DFT results

[vdW-DF3-opt2] LiSb3O4Cl2 [Amm2], +2% biaxial strain in the (100) plane: volume = 17.1 Å3/atom